ZnSnS₂ (#99) by optB88-vdW (remark: doubtful) => density of states within about 0.2 eV of the Fermi level 0.142 states/eV per atom
TiNiSi2 (Pmn21), -0.8% biaxial strain in the (001) plane by DFT (PBEsol) => lattice constant a 3.754 Å, lattice constant b 5.390 Å, lattice constant c 4.968 Å, density 5.377 g/cm³, mean distance to the nearest neighbour 2.390 Å, shortest distance from Ni to its first shell of neighbours 2.328 Å
Sn₂BiTaO₆ (#148) by DFT (PBE) (remark: doubtful) => electron effective mass 1.90 m_e
NaAgB₂Se₄ (#97) by DFT (PBEsol) => formation energy -0.22 eV/atom
GdPd₃ (#221), +1.6% biaxial strain in the (110) plane, other dimensions held by MACE-MPA-0 (machine-learned potential) => energy relative to the unstrained cell 7.741 meV/atom, mean in-plane stress, positive in tension 4.143 GPa
h-BN (P63/mmc), -1.2% biaxial strain in the (0001) plane by rev-vdW-DF2 (remark: doubtful) => hole mass (harmonic mean over directions) 0.923 m_e
B₆P₅N (#8), +4.5% shear strain between [100] and [010] by HSE06@PBE => calculated band gap 1.73 eV
CaCuS2 (P4/mmm) by MACE-MPA-0 (machine-learned potential) => formation energy -1.03 eV/atom
Mg₆ZnS₇ (#166), -2% uniaxial strain along [0001] by DFT (PBEsol) (remark: doubtful: the result may have an error that comes from the set-up or the analysis) => electron effective mass 0.40 m_e
LuGa₂AlO₆ (#146) by DFT (PBEsol) => volume 10.3 Å³/atom
HgSiN2 (R3m) by r2SCAN meta-GGA (remark: doubtful) => density of states within about 0.2 eV of the Fermi level 0.062 states/eV per atom
ZnSn3O4 (I4mm), -1% uniaxial strain along [001] by r2SCAN+D3(BJ) => electron effective mass 0.32 m_e
YSc₂AlN₄ (#12), -1% biaxial strain in the (100) plane by PET-OMat-S (machine-learned potential) => volume 11.5 Å³/atom
Mg₂GaVP₄ (#82), -1% biaxial strain in the (100) plane by r2SCAN meta-GGA (remark: without LO-TO splitting) => highest zone-center phonon 420 cm-1
Ta2NbCo9 (P-3m1), +1% biaxial strain in the (10-10) plane by DFT (PBE) => volume 12.1 Å³/atom
CaPtCdSn (Amm2), -3% biaxial strain in the (010) plane by DFT (PBEsol) => lattice constant a 7.534 Å, lattice constant b 4.489 Å, lattice constant c 10.02 Å, density 9.143 g/cm³, mean distance to the nearest neighbour 2.758 Å, shortest distance from Sn to its first shell of neighbours 2.664 Å